According to PBEsol, tetragonal ordered Sn0.5Si0.5O2 in I4_1md (remark: doubtful: the cell and its end members may not have kept one structure) has a ΔH_mix relative to SnO2 (P42/mnm) and SiO2 (P42/mnm) of 129.2 meV per atom.

According to PET-OMAD-S (machine-learned potential), orthorhombic ordered Sn0.25Si0.75O2 in Immm (remark: doubtful: the cell and its end members may not have kept one structure) has a ΔH_mix relative to SnO2 (P42/mnm) and SiO2 (P42/mnm) of 115.9 meV per atom.